With ωB97X-D3(BJ), we obtain for the transition state of the gas-phase protolysis Ga(C2H5)3 + HCOOH → Ga(C2H5)2(HCOO) + C2H6 (singlet path) a H-C distance (forming bond) of 1.46 Å and a H-C Mayer bond order (forming bond) of 0.38. Calculations on Ca/Zr co-doped zinc-blende GaN (4.17% Ca and 4.17% Zr, as fractions of cation sites) (fully relaxed, single Ga44Ca2Zr2N48 SQS) with HSE06 on r2SCAN+rVV10 geometries (remark: not checked against measurements) yield an energy relative to the wurtzite phase of 40.0 meV per formula unit. Calculations on Mo_Hf in baddeleyite-type HfO2 (defect charge +1, electron spin 1/2, point symmetry ~C1) with DD-PBE0 on HSE06 geometries yield a net spin on all the Hf atoms of 0.02 electrons, a net spin on all the Mo atoms of 0.82 electrons and a net spin on all the O atoms of 0.16 electrons. Calculations on a Hf atom (bonded to 6 O at 1.98 to 2.22 Å; 5.5 Å into the amorphous HfO2 from the interface) in a stack of amorphous HfO2 on amorphous In3GaZn2O8 with PBEsol ΔSCF on HSE06 geometries (remark: atoms' shifts narrowly missed their lab check; one small model of the interface; the frozen core made Hf's shifts 21% too large in test molecules) yield a core-level Hf 4f binding-energy shift (relative to the mean line inside the amorphous HfO2) of 0.01 eV, an initial-state part of the Hf 4f shift (relative to the mean line inside the amorphous HfO2) of -0.02 eV and a final-state (screening) part of the Hf 4f shift (relative to the mean line inside the amorphous HfO2) of 0.03 eV. Calculations on the H-transfer step from adsorbed CH3CHOH to the Mo(110) surface, CH3CHOH* → CH2CHOH* + H* with optB88-vdW//rev-vdW-DF2 (remark: not checked against measurements) yield a reaction energy (each species adsorbed separately) of -0.49 eV. Calculations on the reaction TiF4(g) + 8 SiHCl3(g) → TiSi2(s) + 4 SiCl4(g) + 2 SiF2(g) + 8 HCl(g) with RPBE//rev-vdW-DF2 (remark: this method missed its lab check, putting depositions too far uphill) yield an electronic reaction energy of 8.47 eV, a reaction free energy with each gas at 1 bar (200 °C) of 5.35 eV, a reaction free energy with each gas at 1 bar (300 °C) of 4.74 eV and a reaction free energy with each gas at 1 bar (400 °C) of 4.14 eV. With LAK + Boltzmann transport with a constant mean free path, we obtain for CaPdPb [Pnma] (r²SCAN meta-GGA geometry, axes labelled c, a, b from longest to shortest) (remark: the same calculation in r2SCAN missed its lab check) an ordinary weak-field Hall coefficient at 295 K (negative if electron-like) (field along a) of 0.237 ×10⁻¹⁰ m³/C, an ordinary weak-field Hall coefficient at 295 K (negative if electron-like) (field along b) of -2.60 ×10⁻¹⁰ m³/C, an ordinary weak-field Hall coefficient at 295 K (negative if electron-like) (field along c) of -4.28 ×10⁻¹⁰ m³/C and an ordinary weak-field Hall coefficient at 295 K (negative if electron-like) (averaged over directions) of -2.22 ×10⁻¹⁰ m³/C. Calculations on the perovskite compound LaScO3 (epitaxial (001) film, +2% in-plane biaxial strain, P21/m symmetry, axes a_pc ≤ b_pc) with r2SCAN+rVV10 (remark: not checked against measurements) yield a lattice constant a of 4.122 Å, a lattice constant b of 4.122 Å, a lattice constant c of 3.985 Å, a volume per formula unit of 67.70 Å³, a mean bond angle at the anions that join octahedra of 148.3 degrees and a largest deviation of a cell angle from 90° of 1.3 degrees.